Calculated properties

According to HSE06 on r2SCAN geometries, an H atom (neighbours Ga at 1.63 Å (which has 3 O), In at 2.36 Å (5 O); nearest O at 2.60 and 2.65 Å) at an O vacancy holding one H (charge 0; as H on metal; the missing O was bonded to 1 In and 2 Ga; nearest metals Ga at 1.8 Å, Ga at 2.2 Å, In at 2.2 Å, Ga at 2.9 Å and Ga at 3.3 Å) in amorphous In-Ga mixed oxide with a molar In-to-Ga ratio of 1:5 (remark: a learned potential made the glass; it may ionize in a larger cell; this form is never the stable one in HSE06) has a net s spin on the atom (in its PAW sphere) of 0.001 electrons.
At the r2SCAN level, tantalum trialuminide in I4/mmm, #139 (D0₂₂, equal biaxial tensile strain within the (100) plane, zero stress along the plane normal) shows a biaxial modulus (at small strain) of 298 GPa.